Calculated properties

Crystal, Case, Functional, Remark, Apparent activation energy relative to the gas-phase reactant [eV]
surface reaction CH3CH(CH3)OH* → CH3CH(CH3)O* + H* over Ru(0001) at a chd coverage of 1.9 per nm², "1.59 nm² cell, chd: 1,3-cyclohexadiene", RPBE//rev-vdW-DF2, any barrier to entering the layer is left out, 0.97
N2H4* decomposition to NH2NH* and H* on the (321) face of molybdenum carrying 1.8 acetylacetonate groups per square nanometer, "1.67 nm² cell, acac: acetylacetonate", RPBE//rev-vdW-DF2, the layer has a lower arrangement that the search missed; any barrier to entering the layer is left out, -0.21